rhombohedral RbLaSe2 in R-3m, rhombohedral, (11-20)-oriented surface, 13.2 Å thick film by HSEsol (remark: doubtful: it includes the strain energy of another functional's geometry) => E_surf 0.6 J m-2
monoclinic Li3SbNi2O6 in C2/m, monoclinic, (010)-oriented surface, 13.4 Å thick film by HISS (remark: doubtful: it includes the strain energy of another functional's geometry) => E_surf 1.3 J m-2
rhombohedral TbTlSe2 in R-3m, rhombohedral, (11-20)-oriented surface, 6.2 Å thick film by PET-OMat-S (machine-learned potential) => E_surf 0.6 J m-2
cubic NaCaP in F-43m, cubic, (110)-oriented surface, 4.7 Å thick film by HSE => E_surf 0.6 J m-2
monoclinic TiV4Cr in C2/m, monoclinic, (010)-oriented surface, 4.1 Å thick film by HSE (remark: doubtful: it includes the strain energy of another functional's geometry) => E_surf 2.5 J m-2
rhombohedral Mg2Zn3Se2Te3 in R3m, rhombohedral, (11-20)-oriented surface, 8.5 Å thick film by GGA-PBEsol => E_surf 0.3 J m-2
monoclinic SrN in C2/m, monoclinic, (010)-oriented surface, 9.3 Å thick film by optB88-vdW (remark: doubtful: it includes the strain energy of another functional's geometry) => E_surf 1.1 J m-2
FePt in C2/m, (100) surface, 4.3 Å film by PBEsol+SOC => E_surf 2.0 J m-2
tetragonal Co2Pt in I41/amd, tetragonal, (001)-oriented surface, 21.9 Å thick film by MEAM (force field) => E_surf 2.5 J m-2
tetragonal YMnSiN in P4/nmm, tetragonal, (100)-oriented surface, 7.2 Å thick film by DFT-LDA (remark: doubtful: it includes the strain energy of another functional's geometry) => E_surf 2.1 J m-2
tetragonal Mg4SnSb in P4/mmm, tetragonal, (101)-oriented surface, 3.9 Å thick film by r²SCAN => E_surf 0.5 J m-2
tetragonal Sc2AgGa in P4/mmm, tetragonal, (110)-oriented surface, 7.0 Å thick film by GGA-PBEsol => E_surf 1.3 J m-2
rhombohedral Mn2AuC in R-3m, rhombohedral, (11-20)-oriented surface, 4.3 Å thick film by HSE (remark: doubtful: it includes the strain energy of another functional's geometry) => E_surf 1.5 J m-2
cubic TaRu2In in Fm-3m, cubic, (110)-oriented surface, 6.7 Å thick film by WC (remark: doubtful: it includes the strain energy of another functional's geometry) => E_surf 2.4 J m-2
orthorhombic Fe2Co5Si in Pbam, orthorhombic, (100)-oriented surface, 12.0 Å thick film by r²SCAN => E_surf 2.5 J m-2
tetragonal BaMg2Ge2 in I4/mmm, tetragonal, (100)-oriented surface, 6.9 Å thick film by r2SCAN+SOC (remark: doubtful: it includes the strain energy of another functional's geometry) => E_surf 1.0 J m-2
orthorhombic Ti2NbMo3 in Amm2, orthorhombic, (010)-oriented surface, 4.4 Å thick film by HSE (remark: doubtful: it includes the strain energy of another functional's geometry) => E_surf 2.6 J m-2
orthorhombic Sc6Zn5Si in Cmmm, orthorhombic, (010)-oriented surface, 7.0 Å thick film by r²SCAN => E_surf 1.4 J m-2
rhombohedral MoGeO2 in R-3m, rhombohedral, (11-20)-oriented surface, 4.2 Å thick film by PET-MAD-S 1.6 (machine-learned potential) => E_surf 1.3 J m-2
monoclinic CsCdInP2 in C2/m, monoclinic, (100)-oriented surface, 6.8 Å thick film by HSE => E_surf 0.2 J m-2
Sr2CeO4 in Pbam, (100) surface, 12.1 Å film by SevenNet-0 (machine-learned potential) => E_surf 1.0 J m-2
tetragonal Tl4InBr5 in I4/m, tetragonal, (110)-oriented surface, 14.6 Å thick film by r²SCAN => E_surf 0.1 J m-2
Sc5RhAu4 in P4/mmm, (110) surface, 9.4 Å film by DFT-LDA (remark: doubtful: it includes the strain energy of another functional's geometry) => E_surf 1.6 J m-2
tetragonal IrPdZnSn in I-4m2, tetragonal, (100)-oriented surface, 10.3 Å thick film by GGA-PBEsol => E_surf 1.3 J m-2
tetragonal Zr4Al in I4/m, tetragonal, (110)-oriented surface, 14.9 Å thick film by MACE-MPA-0 (machine-learned potential) => E_surf 1.8 J m-2
tetragonal La4PdNi in P4/mcc, tetragonal, (101)-oriented surface, 7.1 Å thick film by MACE-MPA-0 (machine-learned potential) => E_surf 0.6 J m-2
Ta7Rh6 in R-3m, (10-11) surface, 13.3 Å film by GGA-PBEsol => E_surf 2.9 J m-2
Cr in Pm-3n, (001) surface, 6.2 Å film by r²SCAN => E_surf 3.8 J m-2 [measured: Cr (bcc, Im-3m): mean surface energy = 2.2 J/m²]
trigonal TaMoN2 in P-3m1, trigonal, (11-20)-oriented surface, 8.6 Å thick film by r²SCAN => E_surf 2.5 J m-2
tetragonal Hf2Au3 in P4/nmm, tetragonal, (100)-oriented surface, 8.8 Å thick film by GGA-PBEsol => E_surf 2.1 J m-2
tetragonal YTe2 in P4/nmm, tetragonal, (100)-oriented surface, 19.7 Å thick film by PET-OMAD-S (machine-learned potential) => E_surf 0.5 J m-2
hexagonal Ta2Ni3Ge in P63/mmc, hexagonal, (10-10)-oriented surface, 4.2 Å thick film by HSE (remark: doubtful: it includes the strain energy of another functional's geometry) => E_surf 2.6 J m-2